DFT results

Crystal, Symmetry, Case, Functional, Remark, A_iso(¹³C) [MHz], Axial component b of the carbon-13 hyperfine tensor (A∥ = a + 2b) [MHz]
C, Fd-3m, "O on C's site, charge +1, spin 1/2, about C3v symmetry, nucleus: C with 4 C at 1.53 to 1.54 Å, 3.71 Å from the atom with the most spin, mean of 3 alike", r2SCAN on HSE06 geometries, in a test radical the isotropic part was over 25% off the all-electron value, 12.1, 1.48
4H-carborundum, -, "interstitial nitrogen atom, 4H polytype, charge +2, spin 1/2, about Cs symmetry, nucleus: C with 4 Si at 1.84 to 1.90 Å, 3.66 Å from the atom with the most spin, mean of 4 alike", r2SCAN on HSE06 geometries, in a test radical the isotropic part was over 25% off the all-electron value, 9.67, 3.01